{"compound": "K2HfO6H6", "space_group": "No. 148", "method": "r²SCAN + SOC", "valence spin splitting [meV]": 0.00, "valence spin splitting coefficient α [eV Å]": 0.00, "conduction spin splitting [meV]": 0.00, "conduction spin splitting coefficient α [eV Å]": 0.00}
{"compound": "Ti3SnO7 (titanium tin oxide)", "space_group": "No. 11", "method": "r²SCAN + SOC", "valence spin splitting [meV]": 0.00, "valence spin splitting coefficient α [eV Å]": 0.00, "conduction spin splitting [meV]": 0.00, "conduction spin splitting coefficient α [eV Å]": 0.00}
{"compound": "Ag2AsCl5", "space_group": "P1", "method": "r²SCAN + SOC", "valence spin splitting [meV]": 5, "valence spin splitting coefficient α [eV Å]": 0.11, "conduction spin splitting [meV]": 82}
{"compound": "CsK2AlAs2 (cesium potassium aluminum arsenide)", "space_group": "No. 72", "method": "r²SCAN + SOC", "valence spin splitting [meV]": 0.00, "valence spin splitting coefficient α [eV Å]": 0.00, "conduction spin splitting [meV]": 0.00, "conduction spin splitting coefficient α [eV Å]": 0.00}
{"compound": "C17H15BrO", "space_group": "C2", "method": "r²SCAN + SOC", "valence spin splitting [meV]": 4, "valence spin splitting coefficient α [eV Å]": 0.05, "conduction spin splitting [meV]": 1}
{"compound": "C8H14MgN4O8", "space_group": "No. 14", "method": "r²SCAN + SOC", "valence spin splitting [meV]": 0.00, "valence spin splitting coefficient α [eV Å]": 0.00, "conduction spin splitting [meV]": 0.00, "conduction spin splitting coefficient α [eV Å]": 0.00}
{"compound": "Ag2In2SeS3", "space_group": "C2", "method": "r²SCAN + SOC", "valence spin splitting [meV]": 1, "valence spin splitting coefficient α [eV Å]": 0.14, "conduction spin splitting [meV]": 1, "conduction spin splitting coefficient α [eV Å]": 0.18}
{"compound": "KSrInCl6 (potassium strontium indium chloride)", "space_group": "No. 163", "method": "r²SCAN + SOC", "valence spin splitting [meV]": 0.00, "valence spin splitting coefficient α [eV Å]": 0.00, "conduction spin splitting [meV]": 0.00, "conduction spin splitting coefficient α [eV Å]": 0.00}
{"compound": "Ca3Si4 (calcium silicide)", "space_group": "No. 176", "method": "r²SCAN + SOC", "valence spin splitting [meV]": 0.00, "valence spin splitting coefficient α [eV Å]": 0.00, "conduction spin splitting [meV]": 0.00, "conduction spin splitting coefficient α [eV Å]": 0.00}
{"compound": "C8H12ClNO6", "space_group": "No. 2", "method": "r²SCAN + SOC", "valence spin splitting [meV]": 0.00, "valence spin splitting coefficient α [eV Å]": 0.00, "conduction spin splitting [meV]": 0.00, "conduction spin splitting coefficient α [eV Å]": 0.00}
{"compound": "Rb3TlAc2O6 (rubidium thallium actinium oxide)", "space_group": "No. 12", "method": "r²SCAN + SOC", "valence spin splitting [meV]": 0.00, "valence spin splitting coefficient α [eV Å]": 0.00, "conduction spin splitting [meV]": 0.00, "conduction spin splitting coefficient α [eV Å]": 0.00}
{"compound": "K2B12F12·2H2O", "space_group": "P21/c", "method": "r²SCAN + SOC", "valence spin splitting [meV]": 0.00, "valence spin splitting coefficient α [eV Å]": 0.00, "conduction spin splitting [meV]": 0.00, "conduction spin splitting coefficient α [eV Å]": 0.00}
{"compound": "NaLaScNbO6", "space_group": "C2/m", "method": "r²SCAN + SOC", "valence spin splitting [meV]": 0.00, "valence spin splitting coefficient α [eV Å]": 0.00, "conduction spin splitting [meV]": 0.00, "conduction spin splitting coefficient α [eV Å]": 0.00}
{"compound": "NaBa2YTe4 (sodium barium yttrium telluride)", "space_group": "No. 10", "method": "r²SCAN + SOC", "valence spin splitting [meV]": 0.00, "valence spin splitting coefficient α [eV Å]": 0.00, "conduction spin splitting [meV]": 0.00, "conduction spin splitting coefficient α [eV Å]": 0.00}
{"compound": "LaPN2", "space_group": "No. 15", "method": "r²SCAN + SOC", "valence spin splitting [meV]": 0.00, "valence spin splitting coefficient α [eV Å]": 0.00, "conduction spin splitting [meV]": 0.00, "conduction spin splitting coefficient α [eV Å]": 0.00}
{"compound": "titanium niobium oxide", "space_group": "No. 8", "method": "r²SCAN + SOC", "valence spin splitting [meV]": 0.00, "conduction spin splitting [meV]": 0.00}
{"compound": "C10H22N4O8", "space_group": "No. 1", "method": "r²SCAN + SOC", "valence spin splitting [meV]": 1, "conduction spin splitting [meV]": 0.00}
{"compound": "RbLaMgS3", "space_group": "Cmcm", "method": "r²SCAN + SOC", "valence spin splitting [meV]": 0.00, "valence spin splitting coefficient α [eV Å]": 0.00, "conduction spin splitting [meV]": 0.00, "conduction spin splitting coefficient α [eV Å]": 0.00}
{"compound": "NaTaSiO5", "space_group": "C2/c", "method": "r²SCAN + SOC", "valence spin splitting [meV]": 0.00, "valence spin splitting coefficient α [eV Å]": 0.00, "conduction spin splitting [meV]": 0.00, "conduction spin splitting coefficient α [eV Å]": 0.00}
{"compound": "Sr2AgO2Cl", "space_group": "R-3m", "method": "r²SCAN + SOC", "valence spin splitting [meV]": 0.00, "valence spin splitting coefficient α [eV Å]": 0.00, "conduction spin splitting [meV]": 0.00, "conduction spin splitting coefficient α [eV Å]": 0.00}
{"compound": "K2NiSb2 (potassium nickel antimonide)", "space_group": "No. 63", "method": "r²SCAN + SOC", "valence spin splitting [meV]": 0.00, "valence spin splitting coefficient α [eV Å]": 0.00, "conduction spin splitting [meV]": 0.00, "conduction spin splitting coefficient α [eV Å]": 0.00}
{"compound": "KTlSiSeS2", "space_group": "C2/m", "method": "r²SCAN + SOC", "valence spin splitting [meV]": 0.00, "valence spin splitting coefficient α [eV Å]": 0.00, "conduction spin splitting [meV]": 0.00, "conduction spin splitting coefficient α [eV Å]": 0.00}
{"compound": "FrNaH2 (francium sodium hydride)", "space_group": "No. 129", "method": "r²SCAN + SOC", "valence spin splitting [meV]": 0.00, "valence spin splitting coefficient α [eV Å]": 0.00, "conduction spin splitting [meV]": 0.00, "conduction spin splitting coefficient α [eV Å]": 0.00}
{"compound": "Tl3NbSe4 (thallium niobium selenide)", "space_group": "No. 217", "method": "r²SCAN + SOC", "valence spin splitting [meV]": 13, "valence spin splitting coefficient α [eV Å]": 0.37, "conduction split off energy [eV]": 0.22, "conduction spin splitting [meV]": 0.00}